Formula & Symmetry & Case & Method & Result \\
\hline
PdTeSe & P21/m & - & r2SCAN meta-GGA & EFG tensor eigenvalue V_zz for Te 17.7 ×10²¹ V/m²; tellurium electric field gradient (EFG) asymmetry parameter 0.26; EFG tensor eigenvalue V_zz for Se 10.1 ×10²¹ V/m²; selenium electric field gradient (EFG) asymmetry parameter 0.41 \\
Na3PuSb2Te6 & C2/m & 121Sb Mössbauer spectrum & r2SCAN+rVV10 & Sb Mössbauer shift δ (w.r.t. InSb) -7.20 mm/s; antimony nuclear quadrupole coupling e²Qq 0.61 mm/s; EFG tensor eigenvalue V_zz for Sb -1.40 ×10²¹ V/m²; antimony electric field gradient (EFG) asymmetry parameter 0.32 \\